At the PBE0@PBE level, the (010) surface plane of ordered Ga0.75Al0.25N in Cm, No. 8 (film thickness 7.9 Å) shows a theoretical Eg of 3.90 eV. In the lab, Ga0.75Al0.25N (alloy) shows an optical gap of 4.2 eV (film, nanostructure, 10 K, approximate absorption edge, waveguide layer in GaN quantum dot heterostructure, photoluminescence excitation).
At the optB88-vdW level, calcium at the barium position (CaBa) in tetragonal barium titanate in P4mm, No. 99 (1-in-8 replacement) (remark: doubtful: it includes the strain energy of another functional's geometry) shows a substitution energy of 0.37 eV.
According to r2SCAN+SOC, the (110) surface plane of TiRuIrAl in F-43m, No. 216 (film thickness 8.5 Å) has a surface energy σ of 2.80 J m-2.
According to r2SCAN, the (101) surface plane of LaNi4Ge2 in I4/mcm, No. 140 (film thickness 10.5 Å) has an average nearest-neighbour interatomic distance of 2.418 Å, a film thickness measured between the outermost atomic centers of 9.515 Å and a shortest interatomic distance of 2.325 Å.
According to r2SCANh, BaSrAl4O8 in P1, No. 1 (remark: doubtful: the cell and its end members may not have kept one structure) has a mixing energy relative to SrAl2O4 and BaAl2O4 in the C2 structure of 6.169 meV atom⁻¹.
According to TASK, the (010) surface plane of ordered HgSe0.5Te0.5 in Pmn2_1, No. 31 (film thickness 9.0 Å) has a conduction band minimum below the vacuum level of 4.11 eV.
According to r2SCAN, Ba5As2 in C2/c, No. 15 has an a of 17.81 Å, a unit-cell edge length b of 7.725 Å, a cell length c of 8.784 Å and an interaxial angle β in the conventional cell of 96.89 degrees.
At the r2SCAN+D4 level, the (10-10) surface plane of AlSiO3 in P-31m, No. 162 (film thickness 8.2 Å) shows a theoretical min. direct gap of 4.387 eV.
At the LDA level, a sheet of Ga6Te4SeS in Cm (2 layers) (remark: doubtful) shows a conduction band minimum below the vacuum level of 4.23 eV.
At the HSE06 level, neutral antisite indium on the silver sublattice (InAg) (next to 12 Ag) in Au3Ag5In4 in P3m1, No. 156 (simulation box of 48 atoms) shows an electronic DOS in a window of about ±0.4 eV centered on the Fermi energy of 0.272 states/eV per atom.
According to r2SCAN+SOC, a neutral tin monovacancy (VSn) in Zr5BSn3 in P6_3/mcm, No. 193 (36-atom cell, chemical potentials of the pure elements) has an energy of formation of 3.68 eV.
At the vdW-DF3-opt1 level, platinum at the silicon position (PtSi) in ThSi2-type yttrium disilicide in I4_1/amd, No. 141 (1-in-20 replacement) (remark: doubtful: it includes the strain energy of another functional's geometry) shows a substitution energy of -2.89 eV.
At the r2SCAN level, CaMgTe2Mo2O12 in P-4, No. 81 (remark: doubtful: it includes the strain energy of another functional's geometry) shows a mixing energy relative to MgTeMoO6 and CaTeMoO6 in the P21212 structure of -1.982 meV atom⁻¹.
According to LDA, phosphorus at the nitrogen position (PN) in Ca3GaN in Pm-3m, No. 221 (1-in-7 replacement) (remark: doubtful: the average over energy may be far from the value at the Fermi level itself, and can even change the other way) has an electronic DOS in a window of about ±0.4 eV centered on the Fermi energy of 0.717 states/eV per atom.
According to LDA, the (010) surface of TiAl2 in Pmmn (9.4 Å film) has an electronic DOS in a window of about ±0.2 eV centered on the Fermi energy of 0.831 states/eV per atom.
According to PBEsol, RaMnN3 in Cmcm, No. 63 has an a of 4.191 Å, a unit-cell edge length b of 12.58 Å and a cell length c of 5.704 Å.
According to PBEsol, a (110) film of NiFe (about 9 Å thick ({100} on the underlying cubic axes)) has a total magnetic moment per atom of 1.67 μB per atom.
At the HSE06 level, neutral antisite antimony on the palladium sublattice (SbPd) (site 1 of 4) in Cr2Pd9Sb in P4/mmm, No. 123 (24-atom cell, chemical potentials of the pure elements) (remark: doubtful: it includes the strain energy of another functional's geometry) shows an energy of formation of 1.92 eV.
According to HSE06, Pt16Au2Ag9 in Imm2, No. 44 (close dopant pair) (remark: doubtful: it includes the strain energy of another functional's geometry) has a binding energy Eb of the defect pair (negative for attraction) of 0.001 eV.
According to SOGGA, the (10-10) surface plane of SrPtIn in P-62m, No. 189 (film thickness 19.7 Å) has a work function of 2.53 eV.
At the r2SCAN level, the (110) surface plane of NaCl-type neodymium nitride (film thickness 3.5 Å) shows a theoretical Eg of 0.70 eV.
According to MS0, a neutral Zr vacancy (14-fold site) in Zr3IrN in Cmcm (30-atom cell, from the pure elements) (remark: doubtful: it includes the strain energy of another functional's geometry) has an energy of formation of 4.30 eV.
At the r2SCAN level, scandium at the hafnium position (ScHf) in CaY2HfP4 in P2/m, No. 10 (1-in-4 replacement) shows a substitution energy of 0.01 eV.
According to r2SCAN+D3(BJ), HfTiS2Se2 in Pm has an enthalpy of formation of -1.56 eV atom⁻¹.